First-principles data

| crystal | symmetry | system | functional | computed direct band gap [eV] |
|---|---|---|---|---|
| Bi1 Ir1 S1 | #198 | - | PBEsol | 1.065 |
| orthorhombic AgCNS | #58 | -3% biaxial strain in (001), no Poisson relaxation | HSE06 | 3.536 |
| Cl6 Cs1 Ge1 Sb1 | #149 | - | r²SCAN0 | 4.872 |
| Li2HfI6 | R-3 | - | RS-DDH | 3.775 |